[r²SCAN] cubic SnV3 (No. 223): shear modulus = 74 GPa, Young's modulus E = 184 GPa
[r²SCAN] orthorhombic ReBa2O3N (No. 71): crystal density = 8.10 g/cm³, energy relative to competing phases = 66 meV/atom, cohesive energy (E_coh) = 5.66 eV per atom, Fermi-level density of states = 0.14 per eV per atom
[r²SCAN] monoclinic GaBa2K2Ge2 (No. 6): volume = 42.4 Å³/atom
[r²SCAN] monoclinic ScSrO2 (No. 11): E_f = -3.13 eV per atom
[r²SCAN+rVV10] monoclinic InErCs2Br6 (No. 14): E_f = -1.85 eV per atom
[r²SCAN] tetragonal Sr4O3 (No. 129): magnetic moment per atom = 0.01 μ_B/atom
[r²SCAN] rhombohedral boron oxide (B2O3) (No. 167), (0001) surface: surface energy per unit area = 0.06 J/m2 [observed: B2O3 (phase not stated): mean surface energy 0.096 J/m² (solid)]
[r²SCAN+rVV10] AgInZrTe4 (Cm): crystal density = 6.04 g/cm³, energy relative to competing phases = 36 meV/atom, cohesive energy (E_coh) = 3.72 eV per atom, Fermi-level density of states = 0.11 per eV per atom
[r²SCAN+rVV10] PdCrSe3 (P-3): E_f = -0.55 eV per atom
[r²SCAN] monoclinic ZnBaSbTe4 (No. 14): E_f = -0.77 eV per atom
[r²SCAN+rVV10] tetragonal Ba4P2S (No. 122): compression modulus = 37 GPa
[r²SCAN+U] triclinic Li10MnFe6AsO32P7 (No. 1) (remark: the magnetic order is undecided): site magnetic moment (max.) = 4.13 Bohr magnetons, saturation magnetic polarisation Js = 0.10 T, energetic preference for ferromagnetism over the lowest-lying alternative ordering = -10 meV per magnetic atom
[r²SCAN+rVV10] cubic Pb4OS3 (No. 221): compression modulus = 64 GPa
[r²SCAN+rVV10] trigonal BiGa5P4 (No. 156): crystal density = 5.27 g/cm³, energy relative to competing phases = 63 meV/atom, cohesive energy (E_coh) = 3.54 eV per atom, Fermi-level density of states = 0.11 per eV per atom
[r²SCAN] orthorhombic CoCr3B2 (No. 42): volume = 9.0 Å³/atom
[HSE06] monoclinic RuBi2O5 (No. 14): theoretical lowest direct bandgap = 1.70 eV
[r²SCAN+U] monoclinic Ni2Zn2O5 (No. 12): magnetic moment per atom = 0.22 μ_B/atom
[r²SCAN] cubic Co8GeS8 (No. 225): site magnetic moment (max.) = 1.10 Bohr magnetons, saturation magnetic polarisation Js = 0.00 T, Fermi-level spin polarization magnitude = 0.00 %
[r²SCAN] orthorhombic Tl4Pd11NiH3 (No. 47): compression modulus = 147 GPa
[HSEsol] CsPaSe3 (Cmcm): E_f = -1.57 eV per atom
[r²SCAN linear response, Monte Carlo] cubic lithium iron nitride (Li3FeN2) (No. 206), transition: Néel: Néel point calculated by the linear-response method = 1375 K [observed: Li3FeN2 (Ibam): Néel temperature 10 K (magnetic susceptibility)]
[r²SCAN] MgFeTe2 (P-3m1): volume = 24.6 Å³/atom
[r²SCAN+U] CoMnAlO4 (Imma): magnetic moment per atom = 0.00 μ_B/atom
[r²SCAN+U] hexagonal Li3FeO6 (No. 182): magnetic moment per atom = 0.00 μ_B/atom